Computed values

Formula & Case & Method & Remark & Result \\
\hline
amorphous SiO2 with 4.1×10¹⁴ OH/cm² & reaction OH* + phenol → OPh* + H2O, 1.45 nm² surface unit cell & ωB97M-V//r2SCAN+rVV10 & r2SCAN+rVV10 missed its lab check on barriers; one patch of a glass that a learned potential made; the slab has a lower form & transition-state energy relative to the separated reactants 0.42 eV \\
Ru(0001) (clean surface) & reaction Ru(tmm)(CO)3 → Ru(tmm)(CO)2* + CO* (Ru(tmm)(CO)3 = tricarbonyl(trimethylenemethane)ruthenium) at a full inhibitor layer of iodoethane (bound by EtI → C2H4* + I* + ½ H2; 2.5 per nm²), 1.57 nm² surface unit cell & r2SCAN+rVV10 & not checked against measurements; from a constrained structure, not a true saddle; the inhibitors move aside, over an unknown barrier; the top may be a constrained point on the way into the layer & transition-state energy relative to the separated reactants 0.56 eV; change in transition-state energy on inhibition, inhibited minus uninhibited, most favourable site on each surface 4.50 eV \\
amorphous Al2O3 with 7.2 OH per nm² & reaction MoCl5 → MoCl4* + Cl* at a full inhibitor layer of isopropanol (bound by iPrOH + OH* → C3H7O* + H2O; 3.6 per nm²), less one molecule per cell,, 1.11 nm² cell & r2SCAN+rVV10 & not checked against measurements; from a constrained structure, not a true saddle; one patch of a glass that a learned potential made; other bonds change too; the slab has a lower form & transition-state energy relative to the separated reactants -1.29 eV; change in transition-state energy on inhibition, inhibited minus uninhibited, most favourable site on each surface 0.47 eV \\
amorphous HfO2 with 6.7×10¹⁴ OH/cm² & reaction O-H* + MoCl5 → O-MoCl4* + HCl at a full inhibitor layer of bis(dimethylamino)dimethylsilane (bound by SiMe2(NMe2)2 + H* → SiC4H12N* + C2H7N; 1.7 per nm²), 1.19 nm² surface unit cell & HSE06-D3(BJ)//r2SCAN+rVV10 & not checked against measurements; from a constrained structure, not a true saddle; its electronic state is in doubt; one patch of a glass that a learned potential made & transition-state energy relative to the separated reactants -0.56 eV; activation energy from the adsorbed state 0.33 eV; change in transition-state energy on inhibition, inhibited minus uninhibited, most favourable site on each surface 1.80 eV \\
β-Si3N4(0001) with 6.0 OH and 6.0 NH per nm² & reaction O-[C4H12NSi]* + Hf(NMe2)4 → O-Hf(NMe2)3* + [C4H12NSi]NMe2 (Hf(NMe2)4 = tetrakis(dimethylamido)hafnium) at a full inhibitor layer of bis(dimethylamino)dimethylsilane (bound by SiMe2(NMe2)2 + H* → SiC4H12N* + C2H7N; 2.0 per nm²), 1.50 nm² cell & r2SCAN+rVV10 & not checked against measurements; from a constrained structure, not a true saddle; the slab has a lower form & transition-state energy relative to the separated reactants 2.85 eV; activation energy from the adsorbed state 3.42 eV \\
W(110) (clean surface) & reaction [C2H6N]* + HfI4 → I* + [C2H6N]HfI3 at a full inhibitor layer of bis(dimethylamino)dimethylsilane (bound by SiMe2(NMe2)2 → SiC4H12N* + C2H6N*; 1.3 per nm²), 1.48 nm² surface unit cell & optB88-vdW//r2SCAN+rVV10 & not checked against measurements; an unconfirmed saddle & transition-state energy relative to the separated reactants 0.09 eV; activation energy from the adsorbed state 0.78 eV \\
pristine TiN(100) & reaction [CH3S]* + Ru(tmm)(CO)3 → [CH3S]Ru(tmm)(CO)2* + CO (Ru(tmm)(CO)3 = tricarbonyl(trimethylenemethane)ruthenium) at a full inhibitor layer of methanethiol (bound by MeSH → CH3S* + ½ H2; 6.2 per nm²), less one molecule per cell,, 1.78 nm² surface unit cell & rev-vdW-DF2//r2SCAN+rVV10 & not checked against measurements; an unconfirmed saddle & transition-state energy relative to the separated reactants 1.65 eV; activation energy from the adsorbed state 1.81 eV \\
Cu(111) (clean surface) & reaction [CH3S]* + Ru(EtCp)2 → EtCp* + [CH3S]Ru(EtCp) (Ru(EtCp)2 = bis(ethylcyclopentadienyl)ruthenium) at a full inhibitor layer of methanethiol (bound by MeSH → CH3S* + ½ H2; 6.1 per nm²), less one molecule per cell,, 1.48 nm² surface unit cell & rev-vdW-DF2//r2SCAN+rVV10 & not checked against measurements; a lower path may exist; from a constrained structure, not a true saddle; the products lie above the transition state & transition-state energy relative to the separated reactants 2.20 eV \\
organosilicate glass (SiCOH) with two methyl groups to three Si (modelled as Si27C18O45H54) & reaction Si-CH3 + NH3 → Si-NH2 + CH4 of one molecule with one Si-CH3 bond, at one 1.84 Å bond picked as typical, with the attacked Si bonded to 3 O and 1 C, and the leaving C to 3 H and 1 Si at angles of 109°, 111° and 113° to the bond & rev-vdW-DF2 on r2SCAN+rVV10 geometries & barely checked against measurements; the glass is a bond-switching model; probably about 0.2 eV too low, to judge by coupled cluster on molecules & transition-state energy relative to the gas-phase molecule and pristine glass 2.23 eV; ΔE‡ relative to the molecule's lowest minimum beside the bond 2.50 eV \\
Mo(110) (clean surface) & reaction MoO2Cl2 → MoO2Cl* + Cl* at a full inhibitor layer of aniline (bound by aniline → C6H6N* + ½ H2; 2.6 per nm²), 1.54 nm² surface unit cell & r2SCAN+rVV10 & not checked against measurements; the top may be a constrained point on the way into the layer & transition-state energy relative to the separated reactants -0.21 eV \\